revPBE0 gives Zn substituting for Al (site 2 of 5) in GaAl5As4Sb2 [P3m1] (1 in 20) a calculated E$_{LUMO}$ − E$_{HOMO}$ of 0.000 eV.
optB88-vdW predicts that a neutral S-on-Se antisite (S$_{\mathrm{Se}}$) (site 3 of 4) in Sn$_2$PtS$_2$Se$_4$ [P3m1, #156] (63-atom supercell) has a calculated E$_{LUMO}$ − E$_{HOMO}$ of 0.161 eV.
r2SCAN+D3(BJ) gives Be on the Si site (Be$_{\mathrm{Si}}$) in SrSi2-type BaSi$_2$ (doped with 6.25% beryllium) (remark: doubtful: the moment doesn't fit the electron count, so bands are partly filled on this k-mesh) a calculated E$_{LUMO}$ − E$_{HOMO}$ of 0.000 eV.
HSE12s gives Ca on the Gd site (Ca$_{\mathrm{Gd}}$) in GdCu$_4$In [F$\bar{4}$3m, #216] (substituted fraction x = 1/4) a calculated E$_{LUMO}$ − E$_{HOMO}$ of 0.000 eV.
LDA gives a neutral S self-interstitial (S$_{\mathrm{i}}$) in Pd$_3$AgS$_4$ [P4$_2$/m, #84] (32-atom supercell) a calculated E$_{LUMO}$ − E$_{HOMO}$ of 0.000 eV.
DD-r2SCANH predicts that Rh substituting for Cu in CuBS2 [I-42d] (1 in 8) has a calculated E$_{LUMO}$ − E$_{HOMO}$ of 1.128 eV.
B1WC predicts that Fe on the Ga site (Fe$_{\mathrm{Ga}}$) in SC16 GaAs [Pa$\bar{3}$, #205] (substituted fraction x = 1/16) (remark: doubtful: the moment doesn't fit the electron count, so bands are partly filled on this k-mesh) has a calculated E$_{LUMO}$ − E$_{HOMO}$ of 0.000 eV, a total spin magnetic moment of the cell of 4.747 Bohr magnetons and a maximum site-projected spin moment of 3.549 Bohr magnetons.
HSE06 gives N on the O site (N$_{\mathrm{O}}$) (site 2 of 7) in BaCoP$_2$O$_7$ [P$\bar{1}$, #2] (doped with 7.14% nitrogen) (remark: doubtful: two programs disagree under PBEsol) a calculated E$_{LUMO}$ − E$_{HOMO}$ of 2.657 eV.
r2SCAN gives a neutral C interstitial defect (C$_{\mathrm{i}}$) in YbCd$_2$Sb$_2$ [P$\bar{3}$m1, #164] (30-atom supercell) (remark: 4f levels left out) a calculated E$_{LUMO}$ − E$_{HOMO}$ of 0.000 eV.
mBEEF predicts that Ga$_4$N$_3$As [Pm, #6] has a calculated E$_{LUMO}$ − E$_{HOMO}$ of 0.000 eV.
DD-RSH-CAM predicts that Bi on the Se site (Bi$_{\mathrm{Se}}$) in Na$_3$NbS$_2$Se$_2$ [Fmm2, #42] (substituted fraction x = 1/8) has a calculated E$_{LUMO}$ − E$_{HOMO}$ of 1.179 eV, a total spin magnetic moment of the cell of 1 Bohr magnetons and a maximum site-projected spin moment of 0.336 Bohr magnetons.
GW (G₀W₀@HSE06) gives a neutral F interstitial in ferroelectric LiNbO3 [R3c] (40-atom cell) a calculated E$_{LUMO}$ − E$_{HOMO}$ of 3.390 eV.